At the DFT (PBEsol) level, polar orthorhombic (Pca21) ZrO2 with La on 3.12% of the cation sites, Ga on 3.12% of the cation sites and compensating vacancies on 1.56% of the O sites (stress-free, one quasi-random Zr30LaGaO63 cell) shows a mean static permittivity (at fixed strain) of 26.6, a static permittivity along the long axis a (at fixed strain) of 23.6, a static permittivity along b (at fixed strain) of 28.0 and a static permittivity along the polar axis c (at fixed strain) of 28.3.

According to HSE06 hybrid DFT, a hydrogen interstitial defect in alpha-alumina (charge state +1) has an on-site force constant of H (softest direction) of 2.9 eV/Å², an on-site force constant of H (intermediate direction) of 6.1 eV/Å² and an on-site force constant of H (stiffest direction) of 35.9 eV/Å².

At the r²SCAN+rVV10 level, a C atom (in C5H9O2; bonded to 4 C) of reacted tBuCOOH (split into C5H9O2 (on Hf) and H (on O)) on amorphous HfO2 with 6.7 OH per nm² (coverage 0.84 per nm²) (remark: one small patch, and a learned potential made the glass; other products may be lower) shows a shortest bond length C-C of 1.52 Å, a longest bond length C-C of 1.54 Å and a height above the adsorbate-free surface's top heavy atom of 0.6 Å.

At the rev-vdW-DF2 level, AlH2(CH3)/CoAl(110) with mixed Al/Co termination shows a shortest bond from adsorbate Al to surface Co of 2.35 Å, a shortest bond from adsorbate Al to surface Al of 2.81 Å, a shortest bond from adsorbate H to surface Co of 1.53 Å, a Al-C bond length within the adsorbate of 1.95 Å, a C-H bond length within the adsorbate of 1.10 Å and a longest Al-H bond length within the adsorbate of 2.02 Å.